KTiPCl (space group #160)
functional: MACE-MPA-0 (machine-learned potential)
min. optical phonon freq. at Γ (imag. as negative): 51.71 1/cm

Al4SbPAs2 (space group #6)
functional: PBEsol
min. optical phonon freq. at Γ (imag. as negative): 52.56 1/cm

Ru3Si2 (space group P-6m2)
functional: PET-OMat-S (machine-learned potential)
min. optical phonon freq. at Γ (imag. as negative): -133.8 1/cm

Cd2AsCl (space group R3m)
functional: PET-OMat-S+D3(BJ) (machine-learned potential)
min. optical phonon freq. at Γ (imag. as negative): 27.25 1/cm

3R-MoSSe (space group R3m), -3% biaxial strain in the (0001) plane, other dimensions held
functional: optB88-vdW
min. optical phonon freq. at Γ (imag. as negative): 202.5 1/cm

CdI2-type stannic selenide, (0001) biaxial strain, ε = +2%
functional: MACE-MPA-0+D3(BJ) (machine-learned potential)
min. optical phonon freq. at Γ (imag. as negative): 115.7 1/cm

rutile-type vanadium difluoride
functional: PET-OMat-S (machine-learned potential)
min. optical phonon freq. at Γ (imag. as negative): 98.19 1/cm

B2 TiRu, +3% [001] uniaxial strain, lateral dimensions fixed
functional: PBEsol
min. optical phonon freq. at Γ (imag. as negative): 210.4 1/cm

YNbN2S (space group #187), +1% [0001] uniaxial strain, lateral dimensions fixed
functional: PBEsol
min. optical phonon freq. at Γ (imag. as negative): 70.35 1/cm

2H-WSSe (space group #186), (0001) biaxial strain, ε = +2%
functional: rev-vdW-DF2
min. optical phonon freq. at Γ (imag. as negative): 23.10 1/cm

ZrMoO5 (space group #6)
functional: PET-MAD-S 1.6 (machine-learned potential)
min. optical phonon freq. at Γ (imag. as negative): -288.8 1/cm

MgHgTe2 (space group P3m1)
functional: r2SCAN+D4
min. optical phonon freq. at Γ (imag. as negative): 26.38 1/cm

2H delafossite copper(I) gallium oxide, +2% biaxial (0001) strain at constant perpendicular cell length
functional: PBE
min. optical phonon freq. at Γ (imag. as negative): 48.36 1/cm

In3As2Sb (space group #6)
functional: PBE
min. optical phonon freq. at Γ (imag. as negative): 32.43 1/cm

InAlPAs (space group Pmm2), +0.5% uniaxial strain along [001]
functional: PBEsol
min. optical phonon freq. at Γ (imag. as negative): 76.27 1/cm

Li2PdCd (space group Fm-3m), on the lattice of Li2PdAg
functional: PET-MAD-S 1.6 (machine-learned potential)
min. optical phonon freq. at Γ (imag. as negative): 115.9 1/cm

cubic BaSnO3 (space group Pm-3m), +1.5% uniaxial strain along [110]
functional: rigid-ion Morse (force field)
min. optical phonon freq. at Γ (imag. as negative): 134.4 1/cm

wurtzite MgS (space group P63mc)
functional: PET-MAD-S 1.6 (machine-learned potential)
min. optical phonon freq. at Γ (imag. as negative): 88.82 1/cm

α-NaBH4 (space group F-43m)
functional: PBEsol
min. optical phonon freq. at Γ (imag. as negative): 154.8 1/cm
direction-averaged optical dielectric constant: 2.680
mean long-wavelength refractive index: 1.637
birefringence (ne − no): 0.000
expt.: NaBH4 (cubic, Fm-3m): refractive index 1.542 (at 589 nm)

wurtzite aluminium antimonide, (11-20) biaxial strain, ε = +0.5%
functional: PBE
min. optical phonon freq. at Γ (imag. as negative): 48.01 1/cm

ordered Mg0.5Hg0.5Se (space group #160)
functional: PBE
min. optical phonon freq. at Γ (imag. as negative): 33.32 1/cm

GeSi3 (space group P-4m2)
functional: SevenNet-l3i5 (machine-learned potential)
min. optical phonon freq. at Γ (imag. as negative): 148.0 1/cm

GeSi3C4 (space group P3m1), -0.75% biaxial strain in the (0001) plane
functional: PBEsol
min. optical phonon freq. at Γ (imag. as negative): 148.3 1/cm
direction-averaged optical dielectric constant: 7.358

FeIr3Ni3Ge (space group #99)
functional: MACE-MPA-0 (machine-learned potential)
remark: not the ground state
min. optical phonon freq. at Γ (imag. as negative): 94.24 1/cm